Mg$_{2}$Rh$_{6}$C (Fm$\bar{3}$m), substitutional B impurity at the C site, 1-in-4 replacement by r2SCAN+SOC -> average DOS within approximately ±0.4 eV of the Fermi level 0.732 states/eV per atom
(10$\bar{1}$0) La$_{2}$Pd$_{6}$Zn surface (P$\bar{3}$m1), 9.9 Å thin film by r2SCAN+SOC -> surface energy per unit area 1.39 J m-2
(100) Ti$_{2}$RuNiGe$_{2}$ surface (Pmn2$_{1}$), 7.6 Å thin film by HSE03 -> WF 4.49 eV
BaHfS3 (R-3c), neutral Ba vacancy, 30-atom cell by DFT (LDA) -> theoretical largest gap near E$_{F}$ 0.982 eV, theoretical ε(lowest unoccupied) − ε(highest occupied) 0.000 eV
WVO4 (P-421m), (100) surface, 9.4 Å film by DFT-PBEsol (remark: doubtful: the cell isn't fully relaxed) -> WF 5.16 eV
NbWCo4 (F-43m) by DFT-HSE06 -> average DOS within approximately ±0.4 eV of the Fermi level 0.538 states/eV per atom, near-E$_{F}$ spin polarization 11.12 %, largest local magnetic moment (spin contribution) 2.017 μB
La$_{2}$PdAgGe$_{2}$ (P$\bar{6}$m2), neutral La vacancy, 24-atom supercell, referenced to the pure elements by r2SCAN+SOC (remark: doubtful: it includes the strain energy of another functional's geometry) -> ΔE$_{f}$ 4.97 eV
VSnSSe3 (Pm), sheet, 1 layer by rVV10 -> cleavage energy 0.40 J m-2
MnAu2Ag6 (C2/m), (100) surface, 11.7 Å film by DFT-PBEsol -> surface energy per unit area 1.21 J m-2
(100) Zr$_{2}$AuC surface (Cmcm), 6.5 Å thin film by DFT-PBEsol -> WF 3.50 eV
(101) CaFe$_{2}$Si$_{2}$ surface (I4/mmm), 3.6 Å thin film by DFT (LDA) -> magnetic moment per atom 0.73 μB/atom
Fe$_{4}$CoNiSn$_{6}$ (Immm) by PET-OMat-S (machine-learned potential) -> enthalpy of formation -0.03 eV/atom
IrRhCuSi (F$\bar{4}$3m), substitutional Li impurity at the Cu site, 1-in-8 replacement by DFT-HSE06 -> average DOS within approximately ±0.4 eV of the Fermi level 0.236 states/eV per atom
Na$_{3}$VO$_{3}$S (R3c), substitutional Si impurity at the vanadium site, 1-in-4 replacement by DFT-r2SCAN -> cell parameter a 8.526 Å, cell length c 11.96 Å, ⟨d⟩ from the doped site to its 3 NNs 1.616 Å, volume change per atom -0.820 %
V2Fe3Al, (101) film, about 11 Å thick ({310} on the underlying cubic axes), with Cu for the outermost Fe by DFT-r2SCAN (remark: doubtful: the cell isn't fully relaxed) -> average DOS within approximately ±0.2 eV of the Fermi level 0.728 states/eV per atom, near-E$_{F}$ spin polarization 5.64 %, largest local magnetic moment (spin contribution) 2.690 μB
Ba2MgBi2 (Cmc21) by DFT-r2SCAN -> volume per atom 40.6 Å³/atom
(110) TiNiAg surface (I4mm), 6.7 Å thin film by DFT (LDA) -> average DOS within approximately ±0.2 eV of the Fermi level 0.783 states/eV per atom
cinnabar (HgS), substitutional Pb impurity at the Hg site, 1-in-12 replacement by r2SCANh -> theoretical largest gap near E$_{F}$ 1.779 eV, theoretical ε(lowest unoccupied) − ε(highest occupied) 1.779 eV [lab value: undoped HgS (α (cinnabar, hexagonal), P3121): band gap = 2.0 eV]
LaInAl (Pnma), substitutional Tl impurity at the In site, with 25% thallium by DFT-PBEsol -> average DOS within approximately ±0.4 eV of the Fermi level 0.682 states/eV per atom
SrPt$_{2}$SnAs (P2$_{1}$/m) by DFT-r2SCAN -> volume per atom 21.4 Å³/atom
(110) CdHg$_{2}$Se$_{2}$Te surface (Cmc2$_{1}$), 19.8 Å thin film by sX-LDA -> theoretical electronic band gap 0.89 eV
Sr2Zn3O5 (Immm), (010) surface, 6.3 Å film by vdW-DF3-opt1 (remark: doubtful: it includes the strain energy of another functional's geometry) -> surface energy per unit area 0.92 J m-2
BaCoS2O8 (C2/m), neutral Co interstitial, 36-atom cell by DFT-PBEsol (remark: doubtful) -> theoretical largest gap near E$_{F}$ 0.380 eV
FePt$_{9}$Cu$_{2}$ (P4/mmm) by DFT-r2SCAN (remark: not the ground state) -> cell parameter a 3.874 Å, cell length c 11.59 Å